MnP-type RhAs / DFT (r2SCAN) / Drude plasma energy ħΩ_p: 3.14 eV / square root of the mean-square Fermi velocity: 3.73 ×10⁵ m/s / figure of merit ρ0λ: 20.9 ×10⁻¹⁶ Ω m² / min. plasma freq.: 2.52 eV / max. plasma freq.: 3.58 eV / ρλ product along the best axis: 16.5 ×10⁻¹⁶ Ω m²
YMg2Au8 (space group C2/m) / DFT (r2SCAN) / Drude plasma energy ħΩ_p: 5.00 eV / square root of the mean-square Fermi velocity: 8.27 ×10⁵ m/s / figure of merit ρ0λ: 17.1 ×10⁻¹⁶ Ω m² / min. plasma freq.: 4.85 eV / max. plasma freq.: 5.10 eV / ρλ product along the best axis: 16.7 ×10⁻¹⁶ Ω m²
Y4ScZn5 (space group P4/mmm) / DFT (r2SCAN) / Drude plasma energy ħΩ_p: 3.76 eV / square root of the mean-square Fermi velocity: 3.66 ×10⁵ m/s / figure of merit ρ0λ: 14.0 ×10⁻¹⁶ Ω m² / min. plasma freq.: 2.94 eV / max. plasma freq.: 4.11 eV / ρλ product along the best axis: 12.1 ×10⁻¹⁶ Ω m²
Y5Sn4 (space group P63/mcm) / DFT (r2SCAN) / Drude plasma energy ħΩ_p: 1.91 eV / square root of the mean-square Fermi velocity: 2.62 ×10⁵ m/s / figure of merit ρ0λ: 39.8 ×10⁻¹⁶ Ω m² / min. plasma freq.: 1.46 eV / max. plasma freq.: 2.58 eV / ρλ product along the best axis: 23.7 ×10⁻¹⁶ Ω m²
In-Sn compound In13Sn3 (space group Amm2, no. 38) / DFT (r2SCAN) / Drude plasma energy ħΩ_p: 6.84 eV / square root of the mean-square Fermi velocity: 10.1 ×10⁵ m/s / figure of merit ρ0λ: 11.4 ×10⁻¹⁶ Ω m² / min. plasma freq.: 6.30 eV / max. plasma freq.: 7.18 eV / ρλ product along the best axis: 10.4 ×10⁻¹⁶ Ω m²
Ca-Y-Zn compound Ca5YZn6 (space group Cmmm, no. 65) / DFT (r2SCAN) / Drude plasma energy ħΩ_p: 4.67 eV / square root of the mean-square Fermi velocity: 5.80 ×10⁵ m/s / figure of merit ρ0λ: 14.1 ×10⁻¹⁶ Ω m² / min. plasma freq.: 4.36 eV / max. plasma freq.: 4.89 eV / ρλ product along the best axis: 13.1 ×10⁻¹⁶ Ω m²
Ca-Pd-Sn compound Ca2Pd3Sn4 (space group Cmce, no. 64) / DFT (r2SCAN) / Drude plasma energy ħΩ_p: 3.56 eV / square root of the mean-square Fermi velocity: 5.10 ×10⁵ m/s / figure of merit ρ0λ: 21.3 ×10⁻¹⁶ Ω m² / min. plasma freq.: 3.10 eV / max. plasma freq.: 4.32 eV / ρλ product along the best axis: 15.0 ×10⁻¹⁶ Ω m²
SrLa3O4Se3 (space group Amm2) / DFT (r2SCAN) / Drude plasma energy ħΩ_p: 2.97 eV / square root of the mean-square Fermi velocity: 6.75 ×10⁵ m/s / figure of merit ρ0λ: 43.9 ×10⁻¹⁶ Ω m² / min. plasma freq.: 0.17 eV / max. plasma freq.: 5.05 eV / ρλ product along the best axis: 16.6 ×10⁻¹⁶ Ω m²
ScRu2Sb (space group Fm-3m) / DFT (r2SCAN) / Drude plasma energy ħΩ_p: 0.80 eV / square root of the mean-square Fermi velocity: 3.18 ×10⁵ m/s / figure of merit ρ0λ: 351 ×10⁻¹⁶ Ω m²
Sc-Ir-Au compound Sc6IrAu5 (space group Cmmm, no. 65) / DFT (r2SCAN) / Drude plasma energy ħΩ_p: 4.77 eV / square root of the mean-square Fermi velocity: 5.24 ×10⁵ m/s / figure of merit ρ0λ: 12.1 ×10⁻¹⁶ Ω m² / min. plasma freq.: 4.22 eV / max. plasma freq.: 5.47 eV / ρλ product along the best axis: 9.90 ×10⁻¹⁶ Ω m²
Ca-Rh-Tl compound Ca2Rh2Tl3 (space group C2/m, no. 12) / DFT (r2SCAN) / Drude plasma energy ħΩ_p: 3.43 eV / square root of the mean-square Fermi velocity: 5.28 ×10⁵ m/s / figure of merit ρ0λ: 23.9 ×10⁻¹⁶ Ω m² / min. plasma freq.: 2.65 eV / max. plasma freq.: 4.14 eV / ρλ product along the best axis: 16.6 ×10⁻¹⁶ Ω m²
NbMoCo6 (space group P-6m2) / DFT (r2SCAN) / Drude plasma energy ħΩ_p: 3.27 eV / square root of the mean-square Fermi velocity: 3.66 ×10⁵ m/s / figure of merit ρ0λ: 20.2 ×10⁻¹⁶ Ω m² / min. plasma freq.: 3.15 eV / max. plasma freq.: 3.49 eV / ρλ product along the best axis: 16.9 ×10⁻¹⁶ Ω m²
Y3Ag4Ge2Si2 (space group Immm, no. 71) / DFT (r2SCAN) / Drude plasma energy ħΩ_p: 2.96 eV / square root of the mean-square Fermi velocity: 5.67 ×10⁵ m/s / figure of merit ρ0λ: 34.6 ×10⁻¹⁶ Ω m² / min. plasma freq.: 2.05 eV / max. plasma freq.: 3.74 eV / ρλ product along the best axis: 24.7 ×10⁻¹⁶ Ω m²
Sr-Mg-Au-Al compound Sr2MgAu3Al4 (space group P-4m2, no. 115) / DFT (r2SCAN) / Drude plasma energy ħΩ_p: 4.92 eV / square root of the mean-square Fermi velocity: 6.62 ×10⁵ m/s / figure of merit ρ0λ: 13.7 ×10⁻¹⁶ Ω m² / min. plasma freq.: 3.56 eV / max. plasma freq.: 5.48 eV / ρλ product along the best axis: 11.0 ×10⁻¹⁶ Ω m²
strontium nickel silver germanide (SrNiAgGe2) (space group I-4m2, no. 119) / DFT (r2SCAN) / Drude plasma energy ħΩ_p: 4.87 eV / square root of the mean-square Fermi velocity: 5.46 ×10⁵ m/s / figure of merit ρ0λ: 12.5 ×10⁻¹⁶ Ω m² / min. plasma freq.: 4.59 eV / max. plasma freq.: 5.38 eV / ρλ product along the best axis: 11.4 ×10⁻¹⁶ Ω m²
Zr-Pd compound ZrPd5 (space group C2/m, no. 12) / DFT (r2SCAN) / Drude plasma energy ħΩ_p: 4.16 eV / square root of the mean-square Fermi velocity: 5.30 ×10⁵ m/s / figure of merit ρ0λ: 16.5 ×10⁻¹⁶ Ω m² / min. plasma freq.: 3.46 eV / max. plasma freq.: 4.98 eV / ρλ product along the best axis: 12.3 ×10⁻¹⁶ Ω m²